Calculated properties

compound; symmetry; case; theory; remark; average electron effective mass [m_0]
tetragonal Li2MgGeTe4; I-4; -; BEEF-vdW; -; 0.53
rhombohedral Pb3CdTe4; R-3m; -; PBEsol; doubtful: the gap is so narrow that the bands may be inverted; 0.13
orthorhombic LaYAl2O6; Imm2; at 3 gigapascals; LAK; -; 0.76
orthorhombic Ta3N5; -; -; PBEsol; -; 0.38